{"compound": "ordered LiMg₀.₅Zn₀.₅N", "space_group": "No. 160", "system": "+1.5% shear strain between [11-20] and [1-100]", "method": "PBEsol", "remark": "without LO-TO splitting", "top optical phonon [cm⁻¹]": 551}
{"compound": "CsGeSbI₆", "space_group": "No. 149", "system": "at 4 GPa", "method": "PBE0", "remark": "without LO-TO splitting", "top optical phonon [cm⁻¹]": 181}
{"compound": "Sc₄AuIn₃", "space_group": "No. 123", "method": "PBEsol", "remark": "without LO-TO splitting", "top optical phonon [cm⁻¹]": 246}
{"compound": "lithium orthoniobate", "space_group": "No. 139", "system": "+1.5% biaxial strain in the (110) plane, other dimensions held", "method": "r2SCAN+D3(BJ)-ATM", "remark": "without LO-TO splitting", "top optical phonon [cm⁻¹]": 696}
{"compound": "Pb6CdTe7", "space_group": "I4/mmm", "method": "r²SCAN", "remark": "without LO-TO splitting", "top optical phonon [cm⁻¹]": 133}
{"compound": "Au₇Cu", "space_group": "No. 225", "method": "PET-OMat-S (machine-learned potential)", "remark": "without LO-TO splitting", "top optical phonon [cm⁻¹]": 154}
{"compound": "K₂AsF₅", "space_group": "No. 107", "method": "r²SCAN", "remark": "without LO-TO splitting", "top optical phonon [cm⁻¹]": 621}
{"compound": "Hf4AgZn", "space_group": "P4/mmm", "method": "PBEsol", "remark": "without LO-TO splitting", "top optical phonon [cm⁻¹]": 174}
{"compound": "ordered Ga₀.₇₅Al₀.₂₅As₀.₅Sb₀.₅", "space_group": "No. 160", "system": "-2% uniaxial strain along [1-100]", "method": "PBEsol", "remark": "without LO-TO splitting", "top optical phonon [cm⁻¹]": 357}
{"compound": "HfTiN₂S", "space_group": "No. 107", "system": "+1% biaxial strain in the (001) plane", "method": "LC-ωPBE+SOC", "remark": "without LO-TO splitting", "top optical phonon [cm⁻¹]": 695}
{"compound": "Ba2CaNbO6", "space_group": "C2/m", "system": "-4.5% uniaxial strain along [100], other dimensions held", "method": "PET-MAD-S 1.6 (machine-learned potential)", "remark": "without LO-TO splitting", "top optical phonon [cm⁻¹]": 791}
{"compound": "LaNiO2", "space_group": "P4/mmm", "system": "-2.4% biaxial strain in the (001) plane", "method": "HSEsol", "remark": "doubtful; without LO-TO splitting", "top optical phonon [cm⁻¹]": 651}